First-principles data

Within DFT (r2SCAN), a Ga atom (bonded to 4 O; 3.71 Å from the defect) at an O vacancy holding two H (charge +2; as one H on metal and a hydroxyl; the missing O was bonded to 1 In and 2 Ga; nearest metals Ga at 1.8 Å, Ga at 1.9 Å, In at 2.3 Å, Ga at 3.1 Å and Ga at 3.3 Å) in non-crystalline In-Ga oxide of metal composition In:Ga = 1:5 (remark: not checked against measurements; a learned potential made the glass; without the cell's charged background, about 0.2 eV higher per unit of positive charge; with the core hole its sign may differ) is found to have an initial-state contribution to the Ga 1s binding energy shift from the average over Ga atoms in the defect-free film of 0.17 eV and a Ga 1s binding energy shift in the initial-state approximation, relative to the same atom without the defect of -0.08 eV.

Within DFT (r2SCAN), a Ga atom (bonded to 5 O; to 4 O without the defect; 3.32 Å from the defect) at interstitial H (charge -1; as a hydroxyl; nearest metals Ga at 2.2 Å, Zn at 2.5 Å, Ga at 2.5 Å, Ga at 2.7 Å and Ga at 3.1 Å) in non-crystalline Ga-Zn oxide of metal composition Ga:Zn = 5:1 (remark: not checked against measurements; a learned potential made the glass; metals trap two of the electrons; includes a lasting rearrangement of the glass; without the cell's charged background, about 0.2 eV higher per unit of positive charge; with the core hole its sign may differ) is found to have an initial-state contribution to the Ga 1s binding energy shift from the average over Ga atoms in the defect-free film of -0.27 eV and a Ga 1s binding energy shift in the initial-state approximation, relative to the same atom without the defect of -0.28 eV.

A Ga atom (bonded to 4 O; 2.15 Å from the defect) at an O vacancy (charge +2; the missing O was bonded to 1 Ga and 2 Zn; nearest metals Ga at 2.2 Å, Zn at 2.4 Å, Zn at 2.6 Å, Ga at 3.2 Å and Ga at 3.5 Å) in amorphous phase of In-Ga-Zn-O with 1:4:1 cation stoichiometry was studied in DFT (r2SCAN) (remark: not checked against measurements; a learned potential made the glass; includes a lasting rearrangement of the glass; without the cell's charged background, about 0.2 eV higher per unit of positive charge; with the core hole its sign may differ), where its initial-state contribution to the Ga 1s binding energy shift from the average over Ga atoms in the defect-free film equals 0.45 eV and its Ga 1s binding energy shift in the initial-state approximation, relative to the same atom without the defect equals 0.90 eV.

Within DFT (r2SCAN), a Ga atom (bonded to 4 O; 3.49 Å from the defect) at an O vacancy holding one H (charge -1; as H on metal; the missing O was bonded to 2 Ga and 1 Zn; nearest metals Ga at 1.9 Å, Zn at 2.1 Å, Ga at 2.6 Å, Zn at 3.0 Å and Zn at 3.1 Å) in non-crystalline Ga-Zn oxide of metal composition Ga:Zn = 1:1 (remark: not checked against measurements; a learned potential made the glass; metals trap two of the electrons; without the cell's charged background, about 0.2 eV higher per unit of positive charge; with the core hole its sign may differ) is found to have an initial-state contribution to the Ga 1s binding energy shift from the average over Ga atoms in the defect-free film of 0.12 eV and a Ga 1s binding energy shift in the initial-state approximation, relative to the same atom without the defect of -0.11 eV.